Simulation summary

CoAl in #221, in uniaxial strain normal to (100), lateral lattice held by r2SCAN (remark: not checked against measurements; run without spin, though a magnetic state lies lower at the highest stress; in r2SCAN an instability sets in before the peak) -> uniaxial-strain ideal strength σ<sub>ideal</sub> at the first Cauchy stress maximum 41.7 GPa, nominal tensile strain at the stress maximum 57 %, ratio of theoretical strength to longitudinal modulus 0.120
NiSi in #62, MnP-type structure, axes b < a < c, in uniaxial strain normal to (001), lateral lattice held by r2SCAN (remark: not checked against measurements; the structure may change to another form before the highest stress; not well converged with the k-mesh, so an early peak may not be real; in r2SCAN an instability sets in before the peak) -> uniaxial-strain ideal strength σ<sub>ideal</sub> at the first Cauchy stress maximum 29.5 GPa, nominal tensile strain at the stress maximum 33 %, ratio of theoretical strength to longitudinal modulus 0.115